First-principles data

Within ωB97M-V/SMD//B3LYP-D4, the first transition state in the aqueous cleavage of the Si-Sb bond of SiH2(OH)-SbH2 (a cluster model of antimony-doped silicon) by HF2⁻ with NH4⁺ (3 further explicit waters, etchant at 1 mol/L, its parts already together, associative path; at this point: Si-F forms) is found to have a Si-Sb Wiberg bond order (bond to the leaving group) of 0.97, an intrinsic atomic orbital charge on the central Si of 0.85 e, an intrinsic atomic orbital charge on the leaving Sb of 0.16 e and a Si-F Wiberg bond order (forming bond) of 0.15.
The F–Ge complex (F_C–Ge_Si) in 4H-SiC (P63mc) (lowest-energy structure taken separately for each charge) was studied in DFT-HSE06 (remark: its two charges lie on unlike sites or axes; not checked against measurements), where its transition level above the valence band top at a hydrostatic volume change of -1.5% (+3/+1) equals 0.860 eV, its transition level above the valence band top at a hydrostatic volume change of +1.5% (+3/+1) equals 0.878 eV, its transition level above the valence band top at -2% biaxial strain in the (001) plane (+3/+1) equals 0.667 eV, its transition level above the valence band top at +2% biaxial strain in the (001) plane (+3/+1) equals 0.862 eV, its transition level above the valence band top at -1% strain under uniaxial stress along [100] in the most favourable orientation (+3/+1) equals 0.723 eV and its transition level above the valence band top at +1% strain under uniaxial stress along [100] in the most favourable orientation (+3/+1) equals 0.826 eV.
Within LAK ΔSCF on r2SCAN geometries, a Ga atom (neighbours O at 1.82, 1.90, 1.98 and 2.25 Å; H at 1.67 Å; nearest metal Zn at 2.87 Å; 1.67 Å from the defect) at an O vacancy holding two H (charge 0; as two H on metals; the missing O was bonded to 2 Ga and 1 Zn; nearest metals Ga at 1.8 Å, Zn at 2.0 Å, Zn at 3.0 Å, Zn at 3.1 Å and Ga at 3.2 Å) in a-GaZnO (Ga:Zn = 1:1) (remark: not checked against measurements; a learned potential made the glass; includes a lasting rearrangement of the glass) is found to have a core-level Ga 2p binding-energy shift (relative to its element's mean in the defect-free film) of 0.41 eV.
Within r2SCAN+rVV10, NH2 adsorbed on Si(111), with one OH on each top Si atom (coverage 0.87 per nm², intact) (remark: an idealized termination) is found to have a vacuum level shift on adsorption of -0.18 eV and a magnitude of the adsorbate's Hirshfeld spin moment of 0.13 μB.
Within HSE06 + one-dimensional multiphonon theory, a Cl substitutional on S (Cl_S) in tungstenite (WS2) (P63/mmc) (μ_tot(q = +1) = 0 μB, μ_tot(q = 0) = 1 μB) (remark: from an extrapolated curve; such values missed their lab check badly, and real capture can be far faster) is found to have a direct multiphonon capture cross-section at 300 K (electron capture at charge +1) of 2.2e-14 cm², a direct multiphonon capture cross-section at 150 K (electron capture at charge +1) of 1.7e-14 cm², a direct multiphonon capture cross-section at 450 K (electron capture at charge +1) of 2.8e-14 cm², a direct multiphonon capture coefficient at 300 K (electron capture at charge +1) of 3.7e-07 cm³/s and an activation energy of the capture cross-section near 300 K (electron capture at charge +1) of 0.02 eV.
AlH(CH3)2 adsorbed on Al-terminated θ-CuAl2(001) precovered with 3.8 (Cp) per nm² (periodic surface cell of 1.83 square nanometres) was studied in RPBE//rev-vdW-DF2 (remark: the same calculation in rev-vdW-DF2 missed its lab check on clean surfaces; the surface itself rearranges; an adsorbed state may be short-lived; the search may have missed a lower arrangement of the layer; the clean surface's cell may differ in width; it binds differently on the clean surface), where its change in adsorption energy from the clean surface (positive if weaker) equals 0.84 eV.
Within r2SCAN ΔSCF, Te on P's site next to a vacancy of Ga in zinc-blende GaP (F-43m) (charge -2, atom: Te with 3 Ga at 2.61 Å, part of the defect) (remark: such values missed their lab check, which had only other elements; one k-point can split like atoms by about 0.3 eV) is found to have a core-level Te 3d binding-energy shift (relative to Te on P's site at charge +1) of -1.33 eV, an initial-state part of the Te 3d shift (relative to Te on P's site at charge +1) of -1.33 eV and a final-state (screening) part of the Te 3d shift (relative to Te on P's site at charge +1) of 0.00 eV.
A Pt substitutional on Ga (Pt_Ga) in CuAu-I ordered GaInAs2 (P-4m2) (In and Ga in alternate (001) planes (the real alloy is mostly random), charge -1, atom: As with 1 Ga at 2.43 Å, 1 Pt at 2.43 Å and 2 In at 2.64 Å, 2.4 Å from the defect) was studied in r2SCAN ΔSCF (remark: such values missed their lab check; one k-point can split like atoms by about 0.3 eV), where its core-level As 3d binding-energy shift (relative to the perfect crystal) equals -0.28 eV, its initial-state part of the As 3d shift (relative to the perfect crystal) equals -0.11 eV and its final-state (screening) part of the As 3d shift (relative to the perfect crystal) equals -0.17 eV.
Within PBEsol on HSE06 geometries, the Li–Zn complex (Li_Ga–Zn_Ga) in GaN (charge -1, spin 1, about Cs symmetry, nucleus: N with 2 Ga at 1.92 Å, 1 Zn at 2.00 Å and 1 Li at 2.19 Å, 3.56 Å from the atom with the most spin) is found to have an isotropic ¹⁴N hyperfine coupling a of 8.53 MHz, an axial ¹⁴N hyperfine coupling b (A∥ = a + 2b) of 11.6 MHz, a quadrupole coupling eQVzz/h of ¹⁴N of 2.31 MHz and a net spin on the atom (in its Voronoi cell) of 0.581 electrons.
Within harmonic transition-state theory on RPBE//rev-vdW-DF2, the reaction Ni(CH2CHCH2)(Cp)* → Ni(CH2CHCH2)* + (Cp)* on Ni/Si-terminated NiSi(111) precovered with 4.3 I per nm² (1.16 nm² cell) (remark: the layer rearranges into a higher form than its reference, and a lower one may exist; DFT didn't follow the whole path; may be too fast, as any rise to the separated fragments isn't counted; the reactant is unbound in this method, so this means little) is found to have a log10 of the forward rate constant in s⁻¹ (200 °C) of 2.4, a log10 of the forward rate constant in s⁻¹ (300 °C) of 4.3 and a log10 of the forward rate constant in s⁻¹ (400 °C) of 5.6.
Within DFT-r2SCAN, Ge_i migration in orthorhombic IrSi (Pnma) (lattice parameters b < a < c) (remark: not checked against measurements; a lower, disordered structure isn't counted) is found to have a migration barrier (along [010]) of 1.06 eV, a migration barrier (within the (100) plane) of 1.61 eV, a migration barrier (in all three dimensions) of 1.75 eV, a solution energy at the highest saddle (against bulk Ge) of 3.49 eV, an energy of the true interstitial above the lowest form, where it takes a host atom's site of 0.71 eV and a migration barrier as a true interstitial, never resting on a host atom's site of 1.27 eV.
A C atom (in C2CoO2; bonded to O and Co; one of 2 alike) of the adsorbed product of the step O-H* + CoCp(CO)2 → O-Co(CO)2* + CpH on hydroxylated α-Al2O3(0001) (15.3 bridging OH/nm²) (surface concentration Γ = 0.73 nm⁻²) was studied in r2SCAN on r2SCAN+rVV10 geometries (remark: the product may have lower forms), where its Bader charge of C (ground state) equals 0.96 e and its range of the initial-state C 1s shifts over the like atoms (highest less lowest) equals 0.19 eV.
a single B adatom on bare WC(0001), ending in W was studied in transition-state theory on rev-vdW-DF2 with r2SCAN+rVV10's prefactor (remark: the same calculation in r2SCAN+rVV10 missed its lab check on barriers), where its rate per path of hopping in the easiest direction (25 °C) equals 2.4e+09 s⁻¹, its rate per path of hopping in the easiest direction (100 °C) equals 1.2e+10 s⁻¹, its rate per path of hopping in the easiest direction (250 °C) equals 7.2e+10 s⁻¹ and its rate per path of hopping in the easiest direction (400 °C) equals 2e+11 s⁻¹.
Within rev-vdW-DF2, Rh(cyclo[C(CHCH3)CHCHCHCH])(cod) adsorbed on Rh(211) (cod: 1,5-cyclooctadiene) (remark: a bond is so stretched that an adsorbate may be little more than its pieces; an adsorbate's ring lies on the surface, and has nearly left its metal; some starts fell apart, so it may be short-lived) is found to have a shortest bond from adsorbate Rh to surface Rh of 2.56 Å, a shortest bond from adsorbate C to surface Rh of 2.13 Å, a longest C-C bond length within the adsorbate of 1.55 Å, a Rh-H bond length within the adsorbate of 1.98 Å and a Rh-C bond length within the adsorbate of 2.11 Å.
A Zn atom (bonded to 4 O; 1.99 Å from the defect) at an O vacancy (charge +2; the missing O was bonded to 4 Zn; nearest metals Zn at 1.8 Å, Zn at 1.9 Å, Zn at 2.0 Å, Zn at 2.1 Å and Zn at 3.0 Å) in a-InZnO (In:Zn = 1:3) was studied in DFT-r2SCAN (remark: such values missed their lab check; a learned potential made the glass), where its quadrupole coupling C_Q of ⁶⁷Zn equals -14.0 MHz and its field-gradient asymmetry η equals 0.80.
N adatom defect on a suspended 1T-ZrSe2 monolayer was studied in DFT-HSE06 (remark: the same atoms are lower as another defect; not checked against measurements), where its formation energy when neutral (from N2 gas) equals 3.26 eV.